Computed values

| compound | space group | theory | remark | net moment [μB per atom] |
|---|---|---|---|---|
| CuLaSe2 | P2_1/c | r²SCAN+rVV10 | - | 0.0 |
| FeI3 | C2/m | r²SCAN+rVV10 | - | 0.0 |
| Bi2InK | Imm2 | PBE | - | 0.0 |
| Hf2YbSrO6 | Pmc2_1 | r2SCAN | - | 0.0 |
| K2Te3 | Pnma | r²SCAN+rVV10 | - | 0.0 |
| Fe4MnSe4 | P-43m | r2SCAN | - | 1.0 |
| CuMgScP2 | P3m1 | r2SCAN | - | 0.0 |
| TlB2F7 | Pa-3 | r2SCAN | - | 0.0 |
| BePdLi | P4mm | r2SCAN | - | 0.0 |
| AlLiSiS4 | I-4 | r²SCAN+rVV10 | - | 0.0 |
| Tl2ThPo3 | C2/m | r²SCAN+rVV10 | - | 0.0 |
| NaCoGe2O6 | C2/c | r²SCAN+rVV10 | - | 0.0 |
| AlSr2LiS4 | P2_1 | PBE | - | 0.0 |
| Ga2TcGe | Pmn2_1 | r2SCAN | - | 0.0 |
| VRbF3 | P6_3/mmc | PBE | - | 0.0 |
| V2CuNa2F14 | P2_1 | r²SCAN+U+rVV10 | - | 0.0 |
| CdBiO2F | P2_1/m | r2SCAN | - | 0.0 |
| Pt3LaB2 | P6/mmm | r2SCAN | the magnetic order is undecided | 0.0 |
| Tl4Co4La | I4/m | PBEsol | the magnetic order is undecided | 0.0 |
| Ba2AsI2 | C2/m | r²SCAN+rVV10 | - | 0.0 |
| Co7Si | Im-3m | r2SCAN | - | 1.6 |
| RuMg2H6 | Fm-3m | r²SCAN+rVV10 | - | 0.0 |
| Co2NbHf | Fm-3m | r2SCAN | - | 0.8 |
| LaB8 | R-3m | PBE | - | 0.0 |